Crystal	System	Functional	Remark	Result
C out-diffusion at the Ru(10-11) surface	areal density 1.5 C atoms/nm², from the strongest binding site no more than 2.15 Å below the surface to the strongest one on it	BEEF-vdW on rescaled rev-vdW-DF2 geometries	the same calculation in rev-vdW-DF2 missed its lab check	overall energy barrier without zero-point correction 0.03 eV
diffusion of N toward the bulk at the Ni/Si-terminated NiSi(010) surface	axes b < a < c, the most weakly bound atom of an adsorbed layer of 5.2 N atoms/nm² (3 per cell), with the others left on the surface, from its most stable site on the surface to that up to 2.15 Å deep	BEEF-vdW on rescaled rev-vdW-DF2 geometries	not checked against measurements	overall energy barrier without zero-point correction 2.44 eV
hydroxylated α-Al2O3(0001) slab carrying 15.3 bridging OH groups per square nanometre	reaction O-H* + O-W(NtBu)2(NMe2)* → (O)2W(NtBu)2* + HNMe2 (later ligand exchange; following O-H* + W(NtBu)2(NMe2)2 → O-W(NtBu)2(NMe2)* + HNMe2; the grafted W is bonded to one O and two OH of the surface), slab area 1.37 nm² per cell	rev-vdW-DF2//r2SCAN+rVV10	r2SCAN+rVV10 missed its lab check on barriers; other bonds change too; the path ends above the lowest product, and the step's own rise may be far lower	overall energy barrier including desorption (largest rise from any state to a subsequent one) 1.65 eV
inward diffusion of O at the Si-terminated PtSi(011) surface	axes b < a < c, 1.3 O atoms/nm², from its most stable site on the surface to that up to 2.37 Å deep	RPBE on rescaled rev-vdW-DF2 geometries	not checked against measurements; metastable, as a structure with a displaced host atom lies lower; the saddle leads to a state with a displaced host atom	overall energy barrier without zero-point correction 2.77 eV